Calculations on Hf2ZrS6 in P-31m, #162 with HSE06@PBE yield a calculated energy band gap of 1.7 eV.
With LDA, we obtain for a (111) slab of face-centered cubic elemental ruthenium (17.6 Å thick film) a calculated energy band gap of 0.0 eV. Measurements on bulk Ru (hexagonal, P63/mmc) find a band gap of 0 eV (a metal, no gap).